Calculated properties

We ran r2SCAN with HSE06 band edges on PbTa/HfO2 (remark: a learned potential made the glass; doubtful) and found that its Φ_Bp is 3.528 eV. When Pmmn Cu3Al (100) on top of P-1 HfZrO4 (101) [baddeleyite (-101)] is calculated with r2SCAN+rVV10, the minimum atom–atom distance between film and substrate is 1.82 angstrom and the interface dipole potential step ΔV is 1.18 eV. When a RuB2/CdSe (0001) Schottky junction is calculated with r²SCAN, the γ_int is 1.45 J m⁻². When I41md TaP (001) on I-43d Sc4C3 (100) is calculated with r2SCAN+rVV10 with HSE06 band edges (remark: this method failed a lab check: a barrier's change between two metals on one substrate), the Φ_Bn is 0.74 eV and the Φ_Bp is 0.23 eV. When the In0.6875Ga0.3125As–In0.25Al0.75As0.6875Sb0.3125 heterointerface on InP(001) is calculated with HSE06 + SOC, the electron barrier from In0.6875Ga0.3125As into In0.25Al0.75As0.6875Sb0.3125 is 1.040 eV, the hole barrier from In0.6875Ga0.3125As into In0.25Al0.75As0.6875Sb0.3125 is 0.052 eV, the computed bandgap of In0.6875Ga0.3125As is 0.477 eV and the computed bandgap of In0.25Al0.75As0.6875Sb0.3125 is 1.570 eV. When I4/mmm HfH2(101) on P4/nmm ThOSe(001) is calculated with r2SCAN+rVV10, the minimum atom–atom distance between film and substrate is 2.71 angstrom and the interface dipole potential step ΔV is -0.90 eV. When phosphorus sitting on germanium or silicon sites where the SiO2 layer meets the underlying Si0.5Ge0.5(001) (1.62×10¹⁴ atoms/cm²) is calculated with HSE06 (remark: includes band bending; an idealized interface; this method failed its lab check), the dopant-induced potential step at the SiO2/Si0.5Ge0.5 interface (positive when SiO2 bands rise relative to Si0.5Ge0.5) is -0.50 eV. We ran r2SCAN with HSE06 band edges on Zr3Ir/Al2O3 (remark: a learned potential made the glass; doubtful) and found that its Φ_Bp is 4.768 eV. We ran r2SCAN+rVV10 with HSE06 band edges on a PbI2/HfNI van der Waals heterostructure (remark: this method failed a lab check: barrier for holes) and found that its hole barrier from HfNI into PbI2 is 1.575 eV. We ran r2SCAN+rVV10 with HSE06 band edges on Pm-3m VRh3 (110) on R-3m Bi2Se3 (0001) (remark: this method failed a lab check: a barrier's change between two metals on one substrate) and found that its Φ_Bp is 0.76 eV. We ran r2SCAN+rVV10 with HSE06 band edges on P63/mmc Nb2GaC(0001) on P-3m1 HfS2(0001) (remark: this method failed a lab check: a barrier's change between two metals on one substrate) and found that its Φ_Bn is 0.26 eV and its Φ_Bp is 1.58 eV. We ran r²SCAN on a TiGa3/Ge (111) Schottky junction and found that its γ_int is 1.02 J m⁻². When Ir(001) on La2SiO5(−101) (X1 oxyorthosilicate structure) is calculated with r2SCAN+rVV10 (remark: this method failed a lab check: a work of adhesion's change between two substrates), the work of interfacial separation per unit area is 1.38 J m⁻², the work of adhesion W_ad (at most 2γ_metal) is 1.38 J m⁻² and the contact angle (CA) is 128 °. When Fm-3m TiN(100) on P63/mmc Pm(0001) is calculated with r2SCAN+rVV10, the interface separation energy is 2.07 J m⁻², the minimum atom–atom distance between film and substrate is 2.41 angstrom and the Φ(TiN) − Φ(Pm) is -0.48 eV. When P42/nmc HfO2 (001) (distorted by relaxation) on top of Fm-3m TiC (100) is calculated with r2SCAN+rVV10 (remark: an idealized interface; this method failed its lab check), the clamped-ion interfacial 1/C is 1.0 m²/F and the clamped-ion EOT penalty is 0.3 angstrom. We ran HSE06 + SOC on the Ge–Si0.375Ge0.625 heterointerface on Si0.375Ge0.625(001) and found that its electron barrier from Ge into Si0.375Ge0.625 is -0.145 eV, its hole barrier from Ge into Si0.375Ge0.625 is 0.388 eV, its computed bandgap of Ge is 0.695 eV and its computed bandgap of Si0.375Ge0.625 is 0.938 eV. When the P2/c InTaO4 (010)/R-3c AlF3 (01-12) heterointerface is calculated with r2SCAN+rVV10 with HSE06 band edges, the hole barrier from InTaO4 into AlF3 is 5.64 eV and the electron barrier from AlF3 into InTaO4 is 0.25 eV. When C2/c Cu6Sn5(100) on P-4m2 InGaP2(100) [zincblende (110)] is calculated with r2SCAN+rVV10 (remark: this method failed a lab check: work of separation), the interface separation energy is 1.17 J m⁻². We ran r2SCAN+rVV10 with HSE06 band edges on P63/mmc Ti2AlN (0001) on I-42d MgGeP2 (100) (remark: this method failed a lab check: a barrier's change between two metals on one substrate) and found that its Φ_Bn is 1.24 eV and its Φ_Bp is 0.84 eV. We ran r²SCAN on La2Ni3 on diamond(001) and found that its γ_int is 3.06 J m⁻². We ran r2SCAN+rVV10 with HSE06 band edges on the W (110)/NaTaO3 (001) interface and found that its Φ_Bn is 0.24 eV. When the F-43m GaP (111)B/F-43m AlAs (111)A heterointerface, lattice match 3 is calculated with r2SCAN+rVV10 with dielectric-dependent hybrid r2SCAN band edges (remark: not checked against measurements), the hole barrier from GaP into AlAs is 0.11 eV and the electron barrier from AlAs into GaP is 0.17 eV. We ran r2SCAN with HSE06 band edges on V3Pd on Si(111) (remark: this method failed its lab check) and found that its Φ_Bn is 0.41 eV and its Φ_Bp is 0.71 eV. We ran r2SCAN+rVV10 on Pbam PbZrO3 (001) on top of Pm-3m KMgH3 (110) and found that its interface separation energy is 0.97 J m⁻², its minimum atom–atom distance between film and substrate is 2.01 angstrom and its interface dipole potential step ΔV is 0.32 eV. We ran r2SCAN+rVV10 on Fm-3m Co2MnAl (110) on top of Fm-3m Rh (110) and found that its interface separation energy is 4.87 J m⁻², its minimum atom–atom distance between film and substrate is 2.51 angstrom and its Φ(Co2MnAl) − Φ(Rh) is 0.48 eV. We ran r2SCAN+rVV10 with HSE06 band edges on the F-43m BN (110)/Cc Ga2Se3 (010) heterointerface and found that its hole barrier from BN into Ga2Se3 is -2.25 eV and its electron barrier from Ga2Se3 into BN is 1.48 eV. When Cmcm NbB (010) on top of R-3m RbLuS2 (0001) is calculated with r2SCAN+rVV10, the minimum atom–atom distance between film and substrate is 4.02 angstrom and the interface dipole potential step ΔV is 2.35 eV. We ran r2SCAN+rVV10 on a Mo0.5W0.5Se2/MoS2 van der Waals heterostructure and found that its areal binding energy is 17.57 meV Å⁻², its interlayer spacing is 3.487 angstrom and its potential step due to the interface dipole is -0.034 eV. We ran r2SCAN+rVV10 on Fd-3m MgAl2O4 (110) on top of Im-3m W (110) (remark: an idealized interface; this method failed its lab check) and found that its static (relaxed-ion) inverse interfacial capacitance is -1.2 m²/F and its relaxed-ion interfacial contribution to the equivalent oxide thickness is -0.4 angstrom. We ran r2SCAN+rVV10 with HSE06 band edges on the Rh (111)/La2O3 (0001) interface and found that its Φ_Bn is 2.84 eV. We ran r2SCAN with HSE06 band edges on Ti3Ru/HfO2 (remark: a learned potential made the glass; doubtful) and found that its Φ_Bp is 4.263 eV. We ran r2SCAN+rVV10 on R-3c Al2O3 (0001) on top of P-3m1 HfS2 (0001) and found that its interface separation energy is 0.42 J m⁻², its minimum atom–atom distance between film and substrate is 2.64 angstrom and its interface dipole potential step ΔV is 0.37 eV.